Relaxed structures from a DFT study of O on P's site at the coherent twin boundary on (111) in GaP (F-43m); a rotation twin

They can include metastable forms, forms that only their symmetry keeps from distorting, and reference structures, such as a clean host or a free molecule. Many lattices were held, and may come from another functional. Learned potentials proposed many of the starting structures, and made any amorphous part.

A periodic cell with the fault and a point defect at one site (144 Ga, 1 O and 143 P atoms, charge +1), relaxed in r2SCAN:
288
Lattice="11.5961 -6.695 0 0 13.3901 0 0 0 37.8991" pbc="T T T"
P 0.001 0 2.349
P 7.731 0 2.349
P 3.866 6.695 2.349
P 5.799 -3.348 2.352
P 9.663 -3.345 2.352
P 3.868 0 2.352
P 1.934 3.35 2.352
P 5.798 3.347 2.352
P 9.663 3.346 2.352
P 0.001 6.696 2.352
P 7.729 6.695 2.352
P 1.935 10.041 2.352
Ga 7.732 -4.463 3.133
Ga 1.934 -1.116 3.126
Ga 5.802 -1.116 3.135
Ga 9.663 -1.113 3.135
Ga 0.001 2.233 3.126
Ga 3.865 2.231 3.133
Ga 7.729 2.229 3.135
Ga 1.935 5.582 3.135
Ga 5.796 5.579 3.135
Ga 9.663 5.579 3.126
Ga 0.001 8.927 3.133
Ga 3.868 8.925 3.135
P 5.803 -1.119 5.509
P 9.662 -1.111 5.509
P -0.001 2.236 5.504
P 3.87 2.233 5.511
P 7.726 2.226 5.509
P 1.933 5.584 5.509
P 5.792 5.576 5.509
P 9.657 5.574 5.504
P -0.001 8.92 5.511
P 3.869 8.921 5.509
P 7.725 8.928 5.511
P 1.938 12.269 5.504
Ga 7.737 -2.231 6.301
Ga 1.933 1.115 6.263
Ga 5.796 1.108 6.301
Ga 9.658 1.119 6.301
Ga 0 4.473 6.286
Ga 3.859 4.464 6.301
Ga 7.721 4.456 6.286
Ga 1.938 7.814 6.301
Ga 5.799 7.803 6.301
Ga 9.662 7.81 6.263
Ga -0.001 11.155 6.263
Ga 3.874 11.152 6.286
P 7.738 -2.235 8.673
P 11.594 -2.217 8.654
P 1.962 1.131 8.667
P 5.791 1.106 8.673
P 9.658 1.121 8.673
P 11.594 4.425 8.666
P 3.854 4.46 8.673
P 7.714 4.452 8.655
P 1.935 7.816 8.673
P 5.801 7.801 8.673
P 9.631 7.826 8.666
P 3.879 11.147 8.654
Ga 11.595 6.692 9.117
Ga 9.682 -3.325 9.472
Ga 3.876 -0.032 9.473
Ga 7.729 -0.003 9.472
Ga 11.595 0.013 9.464
Ga 5.783 3.337 9.464
Ga 9.63 3.349 9.472
Ga 1.911 3.37 9.472
Ga 3.864 6.692 9.472
Ga 7.717 6.663 9.472
Ga 1.963 10.045 9.472
Ga 5.81 10.032 9.464
P 9.724 -3.434 11.842
P 3.759 -0.016 11.843
P 7.728 -0.003 11.847
P 11.594 0.012 11.839
P 1.867 3.26 11.842
P 5.782 3.336 11.839
P 9.701 3.44 11.843
P 3.863 6.691 11.847
P 7.831 6.679 11.842
P 5.809 10.031 11.839
P 1.89 10.135 11.842
O 11.592 6.69 12.193
Ga 7.765 -2.272 12.632
Ga 11.594 -2.223 12.637
Ga 1.718 0.99 12.635
Ga 5.745 1.099 12.632
Ga 9.675 1.162 12.632
Ga 3.826 4.423 12.632
Ga 7.717 4.453 12.637
Ga 11.593 4.703 12.636
Ga 9.871 7.685 12.636
Ga 5.845 7.794 12.632
Ga 1.916 7.858 12.632
Ga 3.874 11.149 12.637
P 7.739 -2.238 14.988
P 11.594 -2.234 14.996
P 1.896 1.093 14.988
P 5.787 1.106 14.988
P 9.659 1.124 14.988
P 3.852 4.457 14.988
P 7.728 4.461 14.997
P 11.594 4.5 14.988
P 1.932 7.82 14.988
P 5.804 7.801 14.988
P 9.695 7.789 14.988
P 3.863 11.156 14.996
Ga 11.594 -4.461 15.812
Ga 5.799 -1.125 15.783
Ga 9.665 -1.112 15.783
Ga 3.85 2.222 15.762
Ga 7.721 2.23 15.783
Ga 11.594 2.244 15.762
Ga 1.926 5.583 15.783
Ga 5.792 5.57 15.783
Ga 9.657 5.574 15.812
Ga 3.87 8.925 15.783
Ga 7.741 8.917 15.762
Ga 1.934 12.269 15.812
P 5.8 -1.119 18.144
P 9.662 -1.112 18.144
P 3.853 2.225 18.129
P 7.725 2.229 18.144
P 11.595 2.243 18.13
P 1.931 5.583 18.144
P 5.793 5.575 18.144
P 3.868 8.924 18.144
P 7.74 8.92 18.129
P 11.595 -4.462 18.164
P 9.66 5.577 18.164
P 1.934 12.272 18.164
Ga 9.659 -3.344 18.94
Ga 3.869 -0.001 18.94
Ga 7.729 -0.001 18.939
Ga 11.595 0.008 18.93
Ga 5.789 3.342 18.93
Ga 9.66 3.342 18.94
Ga 1.934 3.351 18.94
Ga 3.864 6.694 18.939
Ga 7.724 6.694 18.94
Ga 11.595 6.694 18.949
Ga 1.934 10.037 18.94
Ga 5.804 10.037 18.93
P 5.802 -3.349 21.294
P 9.661 -3.346 21.301
P 0 0.001 21.308
P 3.867 0.001 21.301
P 7.731 0.001 21.301
P 1.934 3.349 21.301
P 5.794 3.346 21.294
P 9.663 3.346 21.301
P 0 6.7 21.294
P 3.865 6.696 21.301
P 7.728 6.696 21.301
P 1.933 10.041 21.301
Ga 9.661 -5.578 22.094
Ga 3.868 -2.233 22.088
Ga 7.729 -2.231 22.093
Ga 1.934 1.117 22.094
Ga 5.799 1.117 22.093
Ga 9.663 1.115 22.093
Ga 0 4.467 22.088
Ga 3.866 4.464 22.093
Ga 7.728 4.462 22.087
Ga 1.932 7.81 22.093
Ga 5.797 7.812 22.093
Ga 0 11.157 22.093
P 9.663 -5.577 24.457
P 3.867 -2.23 24.453
P 7.731 -2.23 24.456
P 1.934 1.118 24.457
P 5.799 1.118 24.456
P 9.664 1.117 24.456
P 0 4.466 24.453
P 3.866 4.465 24.456
P 7.73 4.465 24.452
P 1.933 7.812 24.456
P 5.798 7.813 24.456
P 0.001 11.159 24.457
Ga 7.73 -4.461 25.246
Ga 1.934 -1.115 25.244
Ga 5.798 -1.114 25.245
Ga 9.664 -1.114 25.245
Ga 0 2.234 25.244
Ga 3.866 2.234 25.246
Ga 7.731 2.234 25.245
Ga 1.933 5.581 25.245
Ga 5.799 5.581 25.245
Ga 9.663 5.581 25.244
Ga 0 8.928 25.246
Ga 3.866 8.929 25.245
P 7.732 -4.46 27.61
P 1.934 -1.113 27.609
P 5.799 -1.113 27.609
P 9.665 -1.113 27.609
P 0.001 2.235 27.609
P 3.867 2.235 27.61
P 7.732 2.235 27.609
P 1.934 5.582 27.61
P 5.799 5.582 27.609
P 9.664 5.582 27.609
P 0.001 8.929 27.61
P 3.866 8.93 27.609
Ga 5.799 -3.345 28.403
Ga 9.664 -3.345 28.403
Ga 0.001 0.003 28.402
Ga 3.866 0.003 28.403
Ga 7.732 0.003 28.402
Ga 1.934 3.35 28.403
Ga 5.799 3.35 28.403
Ga 9.664 3.35 28.403
Ga 0.001 6.698 28.403
Ga 3.866 6.698 28.402
Ga 7.732 6.698 28.403
Ga 1.934 10.045 28.403
P 5.799 -3.345 30.782
P 9.665 -3.345 30.782
P 0.001 0.003 30.782
P 3.866 0.003 30.782
P 7.732 0.003 30.782
P 1.934 3.35 30.782
P 5.799 3.35 30.782
P 9.665 3.35 30.782
P 0.001 6.698 30.782
P 3.867 6.698 30.782
P 7.732 6.697 30.782
P 1.934 10.045 30.782
Ga 7.732 -4.461 31.57
Ga 1.934 -1.113 31.571
Ga 5.799 -1.113 31.57
Ga 9.665 -1.113 31.57
Ga 0.001 2.234 31.571
Ga 3.867 2.234 31.57
Ga 7.732 2.234 31.57
Ga 1.934 5.582 31.57
Ga 5.799 5.582 31.57
Ga 9.665 5.582 31.57
Ga 0.001 8.929 31.57
Ga 3.867 8.929 31.57
P 7.732 -4.461 33.938
P 1.934 -1.113 33.939
P 5.799 -1.113 33.938
P 9.665 -1.114 33.938
P 0.002 2.234 33.939
P 3.867 2.234 33.938
P 7.732 2.234 33.938
P 1.934 5.581 33.938
P 5.8 5.582 33.938
P 9.665 5.582 33.939
P 0.002 8.929 33.938
P 3.867 8.929 33.938
Ga 9.665 -5.577 34.723
Ga 3.867 -2.229 34.723
Ga 7.732 -2.229 34.722
Ga 1.935 1.118 34.723
Ga 5.8 1.119 34.722
Ga 9.665 1.118 34.722
Ga 0.002 4.466 34.723
Ga 3.867 4.466 34.722
Ga 7.732 4.466 34.723
Ga 1.934 7.813 34.722
Ga 5.8 7.814 34.722
Ga 0.002 11.161 34.723
P 9.665 -5.577 37.094
P 3.867 -2.23 37.095
P 7.732 -2.23 37.093
P 1.935 1.118 37.094
P 5.8 1.118 37.093
P 9.665 1.117 37.093
P 0.002 4.465 37.095
P 3.867 4.465 37.093
P 7.732 4.465 37.095
P 1.934 7.812 37.093
P 5.8 7.813 37.093
P 0.002 11.159 37.094
Ga 5.8 -3.346 37.878
Ga 9.665 -3.345 37.877
Ga 0.002 0.002 37.875
Ga 3.868 0.002 37.877
Ga 7.732 0.002 37.876
Ga 1.935 3.35 37.877
Ga 5.799 3.349 37.878
Ga 9.665 3.348 37.877
Ga 0.002 6.697 37.878
Ga 3.867 6.697 37.876
Ga 7.732 6.697 37.877
Ga 1.935 10.043 37.877

A periodic cell with the fault and a point defect at one site (144 Ga, 1 O and 143 P atoms, charge +1), relaxed in r2SCAN:
288
Lattice="11.5961 -6.695 0 0 13.3901 0 0 0 37.8991" pbc="T T T"
Ga 5.787 3.341 -0.002
P 9.66 -3.354 2.368
P 3.856 -0.006 2.37
P 7.724 -0.006 2.358
P 11.589 0.004 2.368
P 1.923 3.342 2.37
P 5.777 3.336 2.374
P 9.655 3.345 2.364
P 3.857 6.693 2.358
P 7.724 6.689 2.364
P 11.589 6.691 2.365
P 1.925 10.043 2.368
P 5.798 10.035 2.368
Ga 5.793 -1.122 3.144
Ga 9.658 -1.12 3.143
Ga 7.72 2.226 3.141
Ga 1.925 5.578 3.144
Ga 5.787 5.573 3.141
Ga 9.657 5.576 3.147
Ga 3.859 8.924 3.143
Ga 11.59 -4.472 3.157
Ga 3.842 2.219 3.173
Ga 11.588 2.238 3.158
Ga 7.732 8.917 3.159
Ga 1.922 12.274 3.157
P 11.585 -4.473 5.538
P 5.793 -1.124 5.516
P 9.656 -1.121 5.514
P 7.715 2.222 5.511
P 11.584 2.243 5.538
P 1.923 5.579 5.516
P 5.782 5.571 5.511
P 9.652 5.573 5.524
P 3.857 8.923 5.514
P 7.735 8.91 5.538
P 1.919 12.27 5.538
P 3.825 2.209 5.56
Ga 7.726 -2.24 6.299
Ga 11.589 -2.233 6.297
Ga 5.784 1.108 6.298
Ga 9.651 1.111 6.294
Ga 3.851 4.456 6.298
Ga 7.713 4.454 6.286
Ga 11.581 4.48 6.333
Ga 1.923 7.811 6.299
Ga 5.787 7.803 6.294
Ga 9.67 7.789 6.334
Ga 3.861 11.153 6.297
Ga 1.885 1.088 6.374
P 7.726 -2.243 8.67
P 11.592 -2.234 8.667
P 5.785 1.109 8.669
P 9.646 1.101 8.662
P 3.853 4.456 8.669
P 7.712 4.453 8.651
P 11.572 4.465 8.729
P 1.92 7.812 8.669
P 5.776 7.803 8.662
P 9.653 7.79 8.73
P 3.861 11.156 8.667
P 1.844 1.065 8.795
Ga 3.85 0 9.442
Ga 1.925 3.335 9.442
Ga 9.63 3.326 9.448
Ga 7.695 6.677 9.448
Ga 9.663 -3.348 9.457
Ga 7.719 -0.013 9.455
Ga 11.585 0 9.453
Ga 5.787 3.341 9.451
Ga 3.848 6.692 9.455
Ga 1.932 10.043 9.457
Ga 5.792 10.033 9.453
Ga 11.49 6.634 9.696
O 11.255 6.499 11.703
P 9.725 -3.442 11.828
P 5.806 -3.347 11.833
P 3.904 -0.029 11.828
P 7.766 -0.027 11.835
P 5.786 3.341 11.833
P 1.927 3.396 11.828
P 9.645 3.371 11.82
P 0.004 6.702 11.833
P 3.859 6.74 11.835
P 7.742 6.667 11.821
P 1.881 10.144 11.828
Ga 11.509 4.661 12.502
Ga 9.79 7.637 12.503
Ga 7.77 -2.283 12.627
Ga 5.849 1.113 12.642
Ga 9.681 1.133 12.631
Ga 3.888 4.509 12.642
Ga 7.71 4.451 12.633
Ga 5.822 7.818 12.632
Ga 1.908 7.871 12.626
Ga 11.577 -2.218 12.651
Ga 3.867 11.135 12.651
Ga 2.269 1.31 12.755
P 9.731 -5.614 14.897
P 0.003 11.235 14.897
P 3.887 -2.23 15
P 7.759 -2.233 14.982
P 1.945 1.123 15.028
P 5.822 1.117 14.997
P 9.678 1.134 14.987
P 0.011 4.482 15
P 3.878 4.484 14.997
P 7.742 4.47 14.993
P 1.945 7.837 14.982
P 5.821 7.815 14.987
Ga 7.781 -4.478 15.729
Ga 0.013 8.978 15.728
Ga 11.589 -4.442 15.777
Ga 5.824 -1.119 15.785
Ga 9.675 -1.097 15.788
Ga 7.75 2.245 15.792
Ga 3.912 2.259 15.8
Ga 1.943 5.604 15.785
Ga 5.819 5.589 15.792
Ga 9.678 5.588 15.786
Ga 3.887 8.928 15.788
Ga 1.947 12.258 15.777
P 7.766 -4.468 18.105
P 1.942 -1.108 18.136
P 5.817 -1.114 18.143
P 9.676 -1.103 18.145
P 0.011 2.236 18.136
P 1.944 5.595 18.143
P 9.677 5.587 18.142
P 3.882 8.932 18.145
P 0.014 8.959 18.104
P 3.879 2.24 18.153
P 7.745 2.239 18.15
P 5.811 5.588 18.15
Ga 5.828 -3.352 18.919
Ga 9.676 -3.339 18.932
Ga 0.01 0.006 18.938
Ga 3.88 0 18.932
Ga 7.744 0.008 18.944
Ga 1.94 3.361 18.932
Ga 5.816 3.358 18.945
Ga 9.679 3.357 18.935
Ga 0.011 6.723 18.919
Ga 3.879 6.703 18.944
Ga 7.746 6.704 18.935
Ga 1.946 10.05 18.932
P 5.817 -3.346 21.286
P 9.675 -3.341 21.294
P 0.012 0.007 21.298
P 3.877 0.005 21.295
P 7.742 0.006 21.303
P 1.943 3.355 21.295
P 5.809 3.354 21.304
P 9.677 3.355 21.297
P 0.011 6.711 21.286
P 3.876 6.702 21.303
P 7.744 6.703 21.297
P 1.944 10.05 21.294
Ga 9.675 -5.572 22.092
Ga 3.882 -2.229 22.083
Ga 7.743 -2.227 22.092
Ga 1.944 1.122 22.09
Ga 5.808 1.121 22.094
Ga 9.675 1.124 22.092
Ga 0.01 4.476 22.083
Ga 3.875 4.47 22.094
Ga 7.744 4.471 22.091
Ga 1.942 7.819 22.092
Ga 5.811 7.817 22.092
Ga 0.013 11.165 22.092
P 3.876 -2.228 24.449
P 0.008 4.471 24.449
P 9.673 -5.574 24.456
P 7.74 -2.228 24.455
P 1.942 1.121 24.454
P 5.806 1.12 24.457
P 9.672 1.121 24.456
P 3.873 4.468 24.457
P 7.74 4.469 24.455
P 1.94 7.817 24.455
P 5.807 7.816 24.456
P 0.009 11.163 24.455
Ga 7.739 -4.459 25.249
Ga 1.943 -1.112 25.245
Ga 5.806 -1.113 25.247
Ga 9.672 -1.111 25.246
Ga 0.009 2.238 25.245
Ga 3.873 2.236 25.249
Ga 7.739 2.236 25.247
Ga 1.94 5.585 25.247
Ga 5.806 5.583 25.247
Ga 9.673 5.584 25.248
Ga 0.008 8.932 25.249
Ga 3.874 8.931 25.246
P 7.737 -4.46 27.613
P 1.939 -1.113 27.61
P 5.804 -1.113 27.611
P 9.669 -1.113 27.611
P 0.006 2.236 27.61
P 3.871 2.235 27.613
P 7.736 2.235 27.612
P 1.938 5.583 27.611
P 5.804 5.582 27.612
P 9.67 5.583 27.612
P 0.006 8.93 27.613
P 3.871 8.93 27.611
Ga 5.803 -3.345 28.408
Ga 9.669 -3.344 28.408
Ga 0.006 0.003 28.407
Ga 3.871 0.002 28.408
Ga 7.736 0.003 28.408
Ga 1.938 3.351 28.408
Ga 5.803 3.35 28.408
Ga 9.668 3.351 28.408
Ga 0.005 6.698 28.408
Ga 3.87 6.698 28.407
Ga 7.736 6.697 28.408
Ga 1.938 10.046 28.408
P 5.801 -3.346 30.787
P 9.667 -3.346 30.787
P 0.003 0.002 30.787
P 3.868 0.001 30.787
P 7.734 0.001 30.787
P 1.935 3.349 30.787
P 5.801 3.349 30.787
P 9.666 3.349 30.787
P 0.003 6.697 30.787
P 3.868 6.697 30.787
P 7.733 6.696 30.787
P 1.936 10.045 30.787
Ga 7.734 -4.462 31.577
Ga 1.936 -1.114 31.579
Ga 5.801 -1.115 31.579
Ga 9.666 -1.114 31.579
Ga 0.003 2.233 31.579
Ga 3.868 2.233 31.578
Ga 7.733 2.233 31.579
Ga 1.935 5.581 31.579
Ga 5.8 5.58 31.579
Ga 9.666 5.581 31.579
Ga 0.003 8.929 31.577
Ga 3.868 8.929 31.579
P 7.731 -4.464 33.945
P 1.933 -1.116 33.947
P 5.798 -1.116 33.947
P 9.663 -1.116 33.947
P 0 2.232 33.947
P 3.864 2.231 33.946
P 7.729 2.231 33.947
P 1.932 5.58 33.947
P 5.797 5.579 33.947
P 9.661 5.578 33.948
P -0.001 8.927 33.945
P 3.865 8.927 33.947
Ga 9.663 -5.58 34.733
Ga 3.865 -2.232 34.736
Ga 7.731 -2.233 34.733
Ga 1.932 1.115 34.734
Ga 5.796 1.115 34.734
Ga 9.663 1.116 34.733
Ga 0 4.464 34.736
Ga 3.864 4.462 34.734
Ga 7.728 4.462 34.736
Ga 1.931 7.812 34.733
Ga 5.798 7.811 34.733
Ga -0.001 11.159 34.733
P 7.729 -2.236 37.104
P 11.593 -2.232 37.109
P 1.929 1.114 37.105
P 5.792 1.112 37.105
P 9.66 1.115 37.103
P 3.859 4.46 37.105
P 7.722 4.459 37.109
P 11.592 4.462 37.104
P 1.928 7.811 37.104
P 5.795 7.809 37.103
P 9.66 7.808 37.104
P 3.863 11.156 37.109
Ga 9.661 -3.352 37.893
Ga 3.859 -0.002 37.894
Ga 7.727 -0.003 37.886
Ga 11.592 0.002 37.893
Ga 1.928 3.344 37.894
Ga 9.659 3.346 37.89
Ga 3.861 6.694 37.886
Ga 7.727 6.692 37.89
Ga 11.592 6.693 37.89
Ga 1.928 10.043 37.892
Ga 5.798 10.038 37.893

A periodic cell with the fault and a point defect at one site (144 Ga, 1 O and 143 P atoms, charge +1), relaxed in r2SCAN:
288
Lattice="11.5961 -6.695 0 0 13.3901 0 0 0 37.8991" pbc="T T T"
Ga 5.806 -3.35 -0.003
Ga 5.796 3.345 -0.003
Ga 0.003 6.701 -0.003
P 5.81 -3.353 2.372
P 9.668 -3.347 2.37
P 0.002 0.001 2.366
P 3.866 -0.001 2.37
P 7.733 0.001 2.358
P 1.933 3.348 2.37
P 5.79 3.342 2.372
P 9.665 3.35 2.37
P 0.002 6.707 2.372
P 3.868 6.696 2.358
P 7.734 6.694 2.37
P 1.936 10.045 2.37
Ga 5.804 -1.117 3.145
Ga 9.666 -1.111 3.145
Ga 7.729 2.231 3.145
Ga 1.934 5.584 3.145
Ga 5.797 5.578 3.145
Ga 3.871 8.926 3.145
Ga 7.745 -4.469 3.166
Ga 1.932 -1.114 3.154
Ga 0.002 2.229 3.154
Ga 3.856 2.226 3.166
Ga 9.669 5.582 3.154
Ga 0.002 8.941 3.166
P 7.752 -4.474 5.55
P 1.933 -1.115 5.534
P 5.804 -1.118 5.516
P 9.665 -1.109 5.516
P 0.001 2.232 5.534
P 3.846 2.221 5.55
P 7.726 2.229 5.516
P 1.934 5.586 5.516
P 5.794 5.577 5.516
P 9.665 5.58 5.534
P 3.872 8.925 5.516
P 0.001 8.951 5.55
Ga 9.692 -5.594 6.344
Ga 3.874 -2.235 6.294
Ga 7.738 -2.232 6.303
Ga 1.906 1.101 6.344
Ga 5.795 1.112 6.303
Ga 9.662 1.122 6.303
Ga 0.001 4.473 6.294
Ga 3.86 4.464 6.303
Ga 7.724 4.46 6.294
Ga 1.936 7.817 6.303
Ga 5.803 7.807 6.303
Ga 0.001 11.191 6.344
P 3.875 -2.237 8.66
P 7.736 -2.231 8.673
P 5.796 1.111 8.673
P 9.66 1.12 8.673
P 0 4.474 8.66
P 3.86 4.465 8.673
P 7.722 4.458 8.66
P 1.936 7.815 8.673
P 5.8 7.807 8.673
P 9.689 -5.594 8.753
P 1.907 1.102 8.754
P 0 11.188 8.754
Ga 5.806 -3.351 9.456
Ga 9.673 -3.334 9.459
Ga 3.873 -0.014 9.459
Ga 7.731 0 9.464
Ga 5.791 3.344 9.456
Ga 9.648 3.349 9.459
Ga 1.924 3.361 9.459
Ga 0 6.704 9.456
Ga 3.866 6.696 9.464
Ga 7.724 6.681 9.459
Ga 1.949 10.044 9.458
Ga 0 0.001 9.658
P 5.811 -3.356 11.835
P 9.718 -3.4 11.831
O -0.001 0 11.843
P 3.792 -0.022 11.831
P 7.73 0 11.842
P 1.877 3.294 11.831
P 5.784 3.339 11.835
P 9.681 3.421 11.831
P 0 6.71 11.835
P 3.865 6.694 11.842
P 7.803 6.673 11.831
P 1.915 10.116 11.831
Ga 9.816 -5.668 12.562
Ga 7.755 -2.26 12.632
Ga 3.881 -2.242 12.64
Ga 1.778 1.026 12.562
Ga 5.76 1.107 12.632
Ga 9.674 1.151 12.632
Ga 3.839 4.435 12.632
Ga -0.001 4.481 12.64
Ga 7.714 4.454 12.64
Ga 1.921 7.846 12.632
Ga 5.834 7.802 12.632
Ga -0.001 11.333 12.563
P 1.881 1.085 14.933
P 9.714 7.78 14.934
P -0.001 11.216 14.934
P 3.868 -2.235 14.996
P 7.742 -2.236 14.986
P 5.789 1.106 14.986
P 9.659 1.126 14.986
P -0.001 4.466 14.996
P 3.853 4.46 14.986
P 7.727 4.46 14.996
P 1.936 7.821 14.986
P 5.806 7.801 14.986
Ga 3.843 2.218 15.738
Ga 7.752 8.913 15.738
Ga -0.001 8.951 15.738
Ga 5.802 -1.124 15.784
Ga 9.667 -1.109 15.784
Ga -0.001 2.234 15.788
Ga 7.721 2.23 15.784
Ga 1.928 5.586 15.784
Ga 5.793 5.571 15.784
Ga 9.66 5.576 15.788
Ga 3.873 8.925 15.784
Ga 1.935 12.271 15.788
P 5.802 -1.121 18.142
P 9.664 -1.112 18.143
P -0.001 2.229 18.143
P 3.847 2.22 18.11
P 7.725 2.228 18.143
P 1.932 5.583 18.143
P 5.793 5.575 18.143
P 9.664 5.578 18.143
P -0.001 8.946 18.111
P 3.87 8.923 18.142
P 7.748 8.915 18.111
P 1.931 12.273 18.143
Ga 9.663 -3.347 18.931
Ga 3.866 -0.003 18.931
Ga 7.73 -0.002 18.94
Ga 1.932 3.348 18.931
Ga 5.784 3.338 18.921
Ga 9.661 3.345 18.931
Ga -0.001 6.709 18.921
Ga 3.865 6.693 18.94
Ga 7.729 6.692 18.931
Ga 1.934 10.04 18.931
Ga 5.811 10.033 18.921
Ga -0.001 13.388 18.94
P 9.663 -3.35 21.294
P 3.866 -0.002 21.293
P 7.731 -0.002 21.301
P 1.933 3.345 21.294
P 5.791 3.342 21.287
P 9.664 3.345 21.294
P 0 6.701 21.287
P 3.865 6.693 21.301
P 7.731 6.693 21.294
P 1.933 10.04 21.293
P 5.805 10.037 21.287
P 0 13.388 21.3
Ga 7.731 -2.235 22.091
Ga 1.933 1.114 22.09
Ga 5.797 1.114 22.091
Ga 9.664 1.115 22.091
Ga 0 4.466 22.082
Ga 3.865 4.46 22.091
Ga 7.727 4.459 22.082
Ga 1.932 7.81 22.091
Ga 5.799 7.809 22.091
Ga 9.663 7.809 22.09
Ga 0 11.155 22.09
Ga 3.869 11.154 22.081
P 0.001 4.463 24.448
P 7.73 4.46 24.448
P 3.868 11.155 24.448
P 7.732 -2.235 24.454
P 1.934 1.114 24.454
P 5.798 1.114 24.454
P 9.665 1.114 24.455
P 3.866 4.461 24.455
P 1.933 7.809 24.454
P 5.8 7.809 24.454
P 9.664 7.809 24.454
P 0.001 11.156 24.454
Ga 5.799 -1.119 25.245
Ga 9.665 -1.118 25.245
Ga 0.001 2.231 25.244
Ga 3.866 2.229 25.247
Ga 7.731 2.23 25.245
Ga 1.933 5.577 25.245
Ga 5.799 5.576 25.245
Ga 9.663 5.576 25.244
Ga 0.001 8.924 25.248
Ga 3.867 8.925 25.245
Ga 7.732 8.925 25.248
Ga 1.935 12.271 25.243
P 7.733 -4.465 27.612
P 1.935 -1.118 27.609
P 5.8 -1.118 27.61
P 9.666 -1.118 27.61
P 0.002 2.23 27.609
P 3.867 2.23 27.612
P 7.732 2.23 27.611
P 1.934 5.577 27.611
P 5.8 5.577 27.61
P 9.665 5.577 27.609
P 0.002 8.925 27.612
P 3.867 8.925 27.61
Ga 5.8 -3.349 28.407
Ga 9.665 -3.349 28.407
Ga 0.002 -0.002 28.405
Ga 3.867 -0.002 28.407
Ga 7.732 -0.002 28.406
Ga 1.934 3.346 28.407
Ga 5.8 3.346 28.407
Ga 9.665 3.346 28.407
Ga 0.002 6.693 28.407
Ga 3.867 6.693 28.406
Ga 7.732 6.693 28.407
Ga 1.935 10.041 28.407
P 5.801 -3.349 30.787
P 9.666 -3.348 30.787
P 0.003 -0.001 30.787
P 3.868 -0.001 30.787
P 7.733 -0.001 30.787
P 1.935 3.347 30.787
P 5.801 3.346 30.787
P 9.666 3.347 30.787
P 0.003 6.694 30.787
P 3.868 6.694 30.787
P 7.733 6.694 30.787
P 1.936 10.042 30.787
Ga 7.734 -4.464 31.577
Ga 1.936 -1.117 31.579
Ga 5.801 -1.117 31.579
Ga 9.666 -1.117 31.579
Ga 0.003 2.231 31.579
Ga 3.868 2.231 31.577
Ga 7.733 2.231 31.578
Ga 1.935 5.578 31.578
Ga 5.801 5.578 31.579
Ga 9.666 5.578 31.579
Ga 0.003 8.926 31.577
Ga 3.868 8.926 31.579
P 7.734 -4.464 33.946
P 1.937 -1.117 33.948
P 5.801 -1.117 33.947
P 9.667 -1.116 33.947
P 0.003 2.232 33.948
P 3.868 2.231 33.945
P 7.733 2.231 33.947
P 1.935 5.579 33.947
P 5.801 5.578 33.947
P 9.666 5.578 33.948
P 0.003 8.927 33.945
P 3.869 8.926 33.947
Ga 9.667 -5.58 34.734
Ga 3.87 -2.233 34.737
Ga 7.735 -2.233 34.734
Ga 1.936 1.115 34.734
Ga 5.8 1.116 34.733
Ga 9.667 1.116 34.733
Ga 0.003 4.464 34.737
Ga 3.868 4.462 34.733
Ga 7.733 4.462 34.737
Ga 1.935 7.812 34.733
Ga 5.802 7.811 34.733
Ga 0.003 11.158 34.734
P 9.667 -5.579 37.106
P 3.871 -2.233 37.111
P 7.736 -2.233 37.105
P 1.936 1.116 37.106
P 5.799 1.115 37.105
P 9.667 1.118 37.105
P 0.003 4.467 37.111
P 3.867 4.462 37.105
P 7.731 4.462 37.111
P 1.936 7.813 37.105
P 5.803 7.81 37.105
P 0.003 11.159 37.106
Ga 9.668 -3.348 37.894
Ga 0.003 0 37.891
Ga 3.867 0 37.894
Ga 7.734 0 37.886
Ga 1.935 3.347 37.894
Ga 9.667 3.349 37.894
Ga 3.869 6.695 37.886
Ga 7.735 6.695 37.894
Ga 1.936 10.044 37.894
